Simulation summary

r2SCAN predicts that Ba3MgRh2O9 (space group P-3m1) has a largest spin moment within a sphere of 0.85 μB.
r2SCAN predicts that tetragonal Ho5Au2Bi (space group I4/mcm, tetragonal) has a unscreened plasma energy of free electrons of 2.25 eV, a least unscreened plasma energy over polarisations of 2.05 eV, a lowest plasmon of 13.53 eV, a plasmonic quality −ε1/ε2 at 633 nm of 0.19, a sunlight absorbed by an opaque piece of 47 % and a daylight through a 10 nm film of 38 %.
r2SCAN+rVV10 gives tetragonal Sn3GeTe4 (space group P4/mmm, tetragonal) a field gradient Vzz (Ge) of -1.88 ×10²¹ V/m², a field gradient's asymmetry (Ge) of 0.00, a quadrupole coupling size (Ge) of 8.90 MHz and a highest NQR line (Ge) of 1.48 MHz.
r2SCAN predicts that IrAsO4 (space group I41md) has a plasma frequency of 1.52 eV, a rms Fermi velocity of 1.82 ×10⁵ m/s, a resistivity times mean free path of 52.8 ×10⁻¹⁶ Ω m², a lowest plasma frequency of 1.14 eV, a highest plasma frequency of 1.67 eV and a resistivity times mean free path along best axis of 46.5 ×10⁻¹⁶ Ω m².
r2SCAN gives ScHfIrAu (space group P4mm) a colour CIELAB (L*) of 73, a colour CIELAB (a*) of 4, a colour CIELAB (b*) of 20 and a colour CIELAB (C*) of 21.
r2SCAN shifted to the HSE06 gap predicts that monoclinic BeInF5 (space group C2/c, monoclinic) has a refractive index at long wavelengths of 1.40, an electronic permittivity of 1.96, a refractive index at 589 nm of 1.41, a birefringence at long wavelengths of 0.005, a birefringence at 589 nm of 0.006 and a Abbe number of 96.
r2SCAN+rVV10 predicts that BaAl2Te4 (space group P4/nbm) has a gap slope with pressure of -75.2 meV/GPa, a computed gap slope with log volume of 1.94 eV, a computed least direct gap slope with log volume of 1.94 eV and a hydrostatic bulk modulus of 25.8 GPa.
r2SCAN+rVV10 shifted to the HSE06 gap predicts that monoclinic Pb4O2SBr2 (space group C2/m, monoclinic) has a refractive index at 589 nm (at 48° from a) of 2.60, a refractive index at 589 nm (along b) of 2.80 and a refractive index at 589 nm (at 29° from c) of 2.86.